{"compound": "IrNi5Zn4(101) surface", "space_group": "#123", "system": "d_slab = 7.8 Å", "method": "GGA-PBEsol", "computed band gap [eV]": 0.00}
{"compound": "CaGeO3 perovskite(100) surface", "space_group": "#62", "system": "d_slab = 5.3 Å", "method": "HSE", "computed band gap [eV]": 4.08}
{"compound": "TlCO2H(001) surface", "space_group": "#52", "system": "d_slab = 11.7 Å", "method": "HSE", "computed band gap [eV]": 4.29}
{"compound": "Co2ZnSi", "system": "thin (110)-oriented layer, about 11 Å thick, orientation given in the ordered crystal's axes, with iridium in place of the outermost cobalt", "method": "HSE", "computed band gap [eV]": 0.00}
{"compound": "orthorhombic CoSe2", "space_group": "Pnnm", "system": "(010) surface, 8.6 Å film", "method": "BEEF-vdW", "computed band gap [eV]": 0.00, "expt.": "bulk CoSe2 (pyrite, Pa-3): band gap 0 eV (a metal, no gap)"}
{"compound": "Y2Fe3Al", "space_group": "#194", "method": "HSE", "computed band gap [eV]": 0.00}
{"compound": "Zr2PdGa(110) surface", "space_group": "#123", "system": "d_slab = 6.4 Å", "method": "HSE", "computed band gap [eV]": 0.00}
{"compound": "Ta5Ru6Ni(001) surface", "space_group": "#71", "system": "d_slab = 12.8 Å", "method": "r²SCAN", "computed band gap [eV]": 0.00}